DFT results

Task: estimate the PBEsol result for Au1 La2 [Pnma].
Answer: near-Fermi-level density of states (DOS, window half-width ≈ 0.4 eV) 1.015 states/eV per atom

Task: estimate the r2SCAN result for Al1 B2 Mg2 Rh5 [P4/mbm].
Answer: near-Fermi-level density of states (DOS, window half-width ≈ 0.4 eV) 0.263 states/eV per atom

Q: What does PBEsol give for the neutral Y<sub>Pb</sub> defect in Ni1 Pb3 Y5 [P6<sub>3</sub>/mcm] (36-atom supercell)?
A: The near-Fermi-level density of states (DOS, window half-width ≈ 0.4 eV) is 0.837 states/eV per atom.

Task: estimate the LDA result for the Ru<sub>V</sub> defect in L10 VRh (on 1 of 16 sublattice sites).
Answer: near-Fermi-level density of states (DOS, window half-width ≈ 0.4 eV) 1.065 states/eV per atom, net spin magnetic moment per cell 0.002 μ_B and highest spin magnetic moment among all atomic sites 0.000 μ_B